{"compound": "MgRh2Si", "space_group": "Fm-3m", "method": "r²SCAN", "bulk modulus [GPa]": 203}
{"compound": "AlAgIrNb", "space_group": "No. 216", "method": "HISS", "bulk modulus [GPa]": 214}